First-principles data

NH<sub>2</sub>/NH-terminated β-Si<sub>3</sub>N<sub>4</sub>(0001) with 6.0 NH<sub>2</sub> nm⁻² and 6.0 NH nm⁻², N atom (in Cl3H2NTa; bonded to 2 H and Ta) of the adsorbed product of the step N-TaCl4* + NH3 → N-TaCl3(NH2)* + HCl (earlier: TaCl5 binds at N-H and loses Cl as HCl), surface coverage 0.67 nm⁻²
functional: HSE06 ΔSCF on r2SCAN+rVV10 geometries
remark: its lab check passed, but had no case like this; the product may have lower forms
core-level N 1s binding energy (from the vacuum level of the adsorbate-free surface, calibrated to one measured line): 401.51 eV
core-level N 1s binding-energy shift (relative to the substrate's own line): 1.07 eV